Within DFT-r2SCAN, the Zn2Ta2O7 (111) surface (space group Fd-3m) (remark: perhaps lowered by a distortion) is found to have a surface formation energy of 0.76 J/m^2.